Task: estimate the r2SCAN+U result for LiMnP3O9 (#19).
Answer: stiffness coefficient c44 23.4 GPa, stiffness coefficient c55 39.9 GPa and stiffness coefficient c66 49.9 GPa

Task: estimate the r2SCAN meta-GGA result for Y4MgAl3 (P4/mmm).
Answer: stiffness coefficient c11 136 GPa, stiffness coefficient c12 -1.9 GPa, stiffness coefficient c13 49.6 GPa, stiffness coefficient c33 83.6 GPa, stiffness coefficient c44 69.4 GPa and stiffness coefficient c66 17.8 GPa

Q: What does r2SCAN+U give for ScTi2VO6 (#1)?
A: The stiffness coefficient c45 is 1.4 GPa, the stiffness coefficient c46 is -0.8 GPa and the stiffness coefficient c56 is 3.2 GPa.

Task: estimate the r2SCAN meta-GGA result for Sc3AlO6 (#148).
Answer: stiffness coefficient c15 18.2 GPa

Q: What does r2SCAN meta-GGA give for La3Y2In (#2)?
A: The stiffness coefficient c45 is -2.9 GPa, the stiffness coefficient c46 is -0.8 GPa and the stiffness coefficient c56 is -0.2 GPa.

Task: estimate the r2SCAN meta-GGA result for Ni2PtS4 (Imma).
Answer: stiffness coefficient c44 51.2 GPa, stiffness coefficient c55 49.9 GPa and stiffness coefficient c66 45.8 GPa

Task: estimate the r2SCAN meta-GGA result for HoCoSi (#62).
Answer: stiffness coefficient c44 89.8 GPa, stiffness coefficient c55 63.6 GPa and stiffness coefficient c66 86.8 GPa

Q: What does r2SCAN+rVV10 give for Eu2OI2 (#72)?
A: The stiffness coefficient c44 is 8.2 GPa, the stiffness coefficient c55 is 23.8 GPa and the stiffness coefficient c66 is 7.5 GPa.

Q: What does r2SCAN+rVV10 give for C11H10BrN3O (P-1)?
A: The stiffness coefficient c11 is 21.8 GPa, the stiffness coefficient c12 is 13.5 GPa, the stiffness coefficient c13 is 14.7 GPa, the stiffness coefficient c22 is 20.1 GPa, the stiffness coefficient c23 is 11.0 GPa and the stiffness coefficient c33 is 16.4 GPa.

Q: What does r2SCAN meta-GGA give for Y2Sc3Se6 (#12)?
A: The stiffness coefficient c44 is 57.3 GPa, the stiffness coefficient c55 is 58.1 GPa, the stiffness coefficient c66 is 44.4 GPa, the stiffness coefficient c15 is -20.3 GPa, the stiffness coefficient c25 is 19.3 GPa and the stiffness coefficient c35 is -0.6 GPa.

Task: estimate the r2SCAN meta-GGA result for ScCo2NiC (P4/mmm).
Answer: stiffness coefficient c11 379 GPa, stiffness coefficient c12 91.1 GPa, stiffness coefficient c13 98.4 GPa, stiffness coefficient c33 362 GPa, stiffness coefficient c44 68.3 GPa and stiffness coefficient c66 63.0 GPa

Task: estimate the r2SCAN meta-GGA result for BaIrIn2 (#63).
Answer: stiffness coefficient c44 30.3 GPa, stiffness coefficient c55 53.0 GPa and stiffness coefficient c66 25.3 GPa